| Crystal | Symmetry | Case | Functional | Remark | Result |
|---|---|---|---|---|---|
| Mg-substituted polar orthorhombic HfO2 with Mg on 3.12% of cation sites and 1.56% of the O sites vacant to compensate it | - | epitaxially strained to the (001) plane of the polar phase at 0% biaxial strain, in its own lowest-energy orientation, single Hf31MgO63 SQS | r²SCAN+rVV10 | not checked against measurements | shortest edge of the pseudocubic cell 5.015 Å; middle edge of the pseudocubic cell 5.055 Å; longest edge of the pseudocubic cell 5.223 Å |
| the gas-phase protolysis In(CH3)3 + HCOOH → In(HCOO)(CH3)2 + CH4 | - | - | ωB97M-V//ωB97X-D3(BJ) | - | reaction enthalpy at 298 K -161.7 kJ/mol; Gibbs energy of reaction at 100 °C and 1 bar -146.6 kJ/mol; Gibbs energy of reaction at 200 °C and 1 bar -142.7 kJ/mol; Gibbs energy of reaction at 300 °C and 1 bar -138.7 kJ/mol; Gibbs energy of reaction at 400 °C and 1 bar -134.7 kJ/mol |
| reaction CuI* → Cu* + I* on Al-terminated θ-CuAl2(001) precovered with 10.9 Al per nm² | - | 1.46 nm² surface supercell | rev-vdW-DF2 | the saddle has no imaginary mode on a rigid slab | Cu-I distance in the transition state (breaking bond) 3.28 Å; net Bader charge on the adsorbate in the transition state -1.92 e; zero-point correction to the forward barrier -0.01 eV |
| α-cristobalite SiO2(101) terminated by 4.9 non-geminal single silanol groups per nm² | - | reaction O-SiH(NMe2)2* + H2O → O-SiH(NMe2)(OH)* + HNMe2 (co-reactant's ligand exchange; following O-H* + SiH(NMe2)3 → O-SiH(NMe2)2* + HNMe2; the grafted Si is bonded to one O of the surface), surface cell area 1.63 nm² | r²SCAN+rVV10 | - | zero-point correction to the activation barrier (from the adsorbed state) -0.04 eV; zero-point correction to the transition-state energy (relative to the separated reactants) 0.09 eV; zero-point correction to the adsorption energy before reaction 0.13 eV |
| amorphous Ga-Zn-O with Ga:Zn = 1:2 | - | Zn atom (bonded to 4 O; 2.65 Å from the defect) at interstitial H (charge -1; as a hydroxyl; nearest metals Ga at 2.3 Å, Zn at 2.3 Å, Zn at 2.4 Å, Zn at 2.6 Å and Zn at 2.7 Å) | r2SCAN meta-GGA | not checked against measurements; a learned potential made the glass; metals trap two of the electrons, and in HSE06 such forms are almost never as stable as charge +1; includes a lasting rearrangement of the glass; without the cell's charged background, about 0.2 eV higher per unit of positive charge; with the core hole its sign may differ | initial-state Zn 1s binding-energy shift (relative to its element's mean in the defect-free film) -0.01 eV; initial-state Zn 1s binding-energy shift (relative to the same atom without the defect) -0.34 eV |
| Sc–N bond cleavage in Sc(OH)2(H2O)-NHSc(OH)2(H2O) (a cluster model of ScN) by HF2⁻ in aqueous solution | - | 3 added explicit waters, c(etchant) = 1 mol/L, via initial addition of the new group to the metal | r²SCAN-D4/SMD//B3LYP-D4 | this method missed its lab check; the change with temperature is unreliable; the metal has fewer neighbors than in many solids, so may react far more easily than its film; the metal may hold too few waters; ωB97M-V's barriers on metals are below measured ones; forms with a further bridge, which can be much lower, were left out | log10 of the Eyring rate per bond in s⁻¹ (80 °C, 1 mol/L of etchant) 6.5 |
| the gas-phase ion-pair formation e⁻ + ZrCpF3 → ZrF3⁺ + Cp⁻ + e⁻ | - | - | ωB97M-V//ωB97X-D3(BJ) | not checked against measurements | thermochemical threshold energy at 0 K 10.30 eV |
| Ge(100)-(2×1), with one H on each dimer atom | - | band of the symmetric C-H stretch of CH3 bonded to N (6 modes per cell) at the reacting site after the step Ge-H* + Hf(NMe2)4 → Ge-Hf(NMe2)3* + HNMe2, 1.3 nm² cell | r²SCAN+rVV10 | the product may have lower forms | mean length of the stretching bonds 1.101 Å; Cartesian force constant between the bond's two atoms (along the bond) 27.6 eV/Å² |
| disordered RuO2 adlayer on Ru(0001) with surface OH coverage of 3.8 per nm² (model of native RuOx on Ru) | - | reaction [C2H3O2]* + HfCl4 → Cl* + [C2H3O2]HfCl3* at a full inhibitor layer of acetic acid (bound by AcOH + OH* → C2H3O2* + H2O; 3.8 per nm²), less one molecule per cell,, 1.57 nm² surface unit cell | r²SCAN+rVV10 | one patch of a glass that a learned potential made; the reference layer relaxed to a lower form | reacting Hf-O distance at the transition state 2.66 Å; reacting Hf-Cl distance at the transition state 3.12 Å; reacting Cl-Ru distance at the transition state 3.47 Å; reacting O-Ru distance at the transition state 2.20 Å |
| gas-phase reaction IrCl3 + H2 → IrHCl2 + HCl | - | - | ωB97M(2)//PBE0-D3(BJ) | not checked against measurements | reaction enthalpy at 298 K -27.5 kJ/mol |
| Ru(acac)2(CO)2 adsorbed on Ru(0001) precovered with 1.9 acac per nm² | - | 1.59 nm² cell, acac: acetylacetonate | RPBE//rev-vdW-DF2 | a rough estimate, and no saddle | energy to press the molecule through the layer, relative to the gas 0.37 eV |
| amorphous In2O3 | - | O atom (neighbours In at 2.15 Å (which has 6 O), In at 2.15 Å (5 O), In at 2.22 Å (6 O), In at 2.60 Å (5 O)), defect-free, quenched sample 1, 1 eV broadening, energy scale calibrated to ZnO's measured peak | r²SCAN with a full core hole | such values missed their lab check; a learned potential made the glass | onset of the O K-edge absorption (where the cross-section reaches 0.25 Mb) 531.23 eV; centroid of the O K-edge absorption (over 528 to 548 eV) 537.79 eV; peak energy of the O K-edge absorption (1st of 3 peaks) 532.8 eV; peak energy of the O K-edge absorption (2nd of 3 peaks) 537.1 eV; peak energy of the O K-edge absorption (3rd of 3 peaks) 539.5 eV |
| amorphous In-Ga-O with In:Ga = 1:2 | - | Ga atom (bonded to 5 O at 1.89 to 2.02 Å), pristine, quenched model 1 | r2SCAN meta-GGA | such values missed their lab check; a learned potential made the glass | quadrupole coupling C_Q of ⁷¹Ga 17.1 MHz; field-gradient asymmetry η 0.80 |
| Al8Mo3 | C2/m | - | r²SCAN + spin-orbit coupling + Boltzmann transport | the same calculation in r2SCAN missed its lab check; it has a gap in HSE06, so may be no metal | phonon-limited resistivity at 673 K (xx, along a) 292 μΩ cm; phonon-limited resistivity at 673 K (yy, along b) 665 μΩ cm; phonon-limited resistivity at 673 K (zz) 301 μΩ cm; phonon-limited resistivity at 673 K (xz) -75.9 μΩ cm; phonon-limited resistivity at 673 K (averaged over directions) 344 μΩ cm |
| calcium fluoride (CaF2) | Fm-3m, No. 225 | N at an interstitial site (N_i), μi = μi(pure element) for every species | r²SCAN with HSE06 band edges | a lower state may be missing; not checked against measurements | formation energy with Fermi level in mid gap 6.84 eV; most stable charge with Fermi level in mid gap 0.00 e |
| Si3N4 on polar-face GaN | - | Si atom (bonded to 4 N at 1.69 to 1.81 Å; 2.9 Å from the defect's centre; 3.2 Å into the amorphous Si3N4 from the interface at the N face (000-1) of GaN) at an N vacancy (charge +1; 5.5 Å into the amorphous Si3N4 from the interface at the Ga face (0001) of GaN) in a stack | r²SCAN ΔSCF on HSE06 geometries | atoms' shifts narrowly missed their lab check; one small model of the interface; the frozen core made Si's shifts 12% too large in test molecules | core-level Si 2p binding-energy shift (relative to the same atom without the defect) 0.67 eV |